Computed values

| compound | case | method | remark | E$_{B}$(Al 2p3/2) − E$_{B}$(substrate Al 2p3/2) [eV] |
|---|---|---|---|---|
| amorphous Al2O3 with 7.2 OH per nm² | surface Al atom (bonded to 5 O, and to N of the adsorbate; 1.9 Å below the adsorbate-free surface's top heavy atom) beside intact adsorbed NH3, coverage 0.90 per nm² | HSE06 ΔSCF on r2SCAN+rVV10 geometries | one small patch, and a learned potential made the glass; the surface is metastable, as it has a lower form | 0.65 |